Computed values

Q: What does r2SCAN give for the (101̄0) face of trigonal Mg₃Zn₂CdTe₆ (P31m) (20.1 Å film)?
A: The electron affinity (EA) is 3.55 eV.

Task: estimate the HSE06@PBE result for the (112̄0) face of rhombohedral CdPbSSe (R3m) (4.1 Å film).
Answer: electron affinity (EA) 3.02 eV

Task: estimate the PBE result for the (010) face of monoclinic ordered NbAs₀.₅P₀.₅ (Pc) (14.3 Å film).
Answer: electron affinity (EA) 4.03 eV

Q: What does PBEsol give for the (001) face of rock salt potassium chloride (Fm3̄m) (18.7 Å film)?
A: The electron affinity (EA) is 1.21 eV.
When KCl (Fm-3m) is measured, the electron affinity is 0.413 eV.

Task: estimate the PBE result for a thin (110)-oriented layer of BSb (boron antimonide) (about 8 Å thick, with P for the outermost Sb).
Answer: electron affinity (EA) 4.75 eV

Q: What does HSE06@PBE give for the (112̄0) face of trigonal LaLuO₃ (lanthanum lutetium oxide) (P3m1) (7.5 Å film)?
A: The electron affinity (EA) is 1.13 eV.

Task: estimate the PBE result for the (100) face of tetragonal KLaTi₂O₆ (I4̄2m) (8.2 Å film).
Answer: electron affinity (EA) 3.73 eV

Q: What does LDA give for a neutral vacancy on the B sublattice (V_B) in a sheet of BN (boron nitride) (32-atom cell)?
A: The electron affinity (EA) is 6.10 eV.

Task: estimate the HSE06@PBE result for a two-dimensional crystal of orthorhombic ordered WS₁.₅Te₀.₅ (Pmn2₁) (2 layers) (remark: doubtful).
Answer: electron affinity (EA) 2.94 eV

Q: What does PW91 give for the (100) surface of HfZrO4 (P21) (10.1 Å film)?
A: The electron affinity (EA) is 3.71 eV.

Q: What does PBE give for the (112̄0) face of ferroelectric lithium niobate (10.4 Å film)?
A: The electron affinity (EA) is 3.53 eV.
When LiNbO3 (R3c) is measured, the electron affinity is 1.5 eV.

Q: What does LDA give for the (112̄0) face of trigonal In₂GaAs₃ (P3m1) (4.2 Å film)?
A: The electron affinity (EA) is 3.75 eV.

Q: What does HSE06@PBE give for the (111) surface of antifluorite K2Se (Fm-3m) (12.9 Å film)?
A: The electron affinity (EA) is 1.08 eV.

Task: estimate the PBE result for the (100) face of monoclinic Sc₃In₂AlN₆ (C2/m) (20.3 Å film).
Answer: electron affinity (EA) 2.36 eV

Q: What does LDA give for a two-dimensional crystal of 3R-molybdenum disulphide (R3m) (1 layer)?
A: The electron affinity (EA) is 4.29 eV.
In experiments on MoS2 (P63/mmc), the electron affinity is 4 eV.

Task: estimate the PBE result for the (001) surface of ZnP2O6 (C2/c) (9.5 Å film).
Answer: electron affinity (EA) 4.83 eV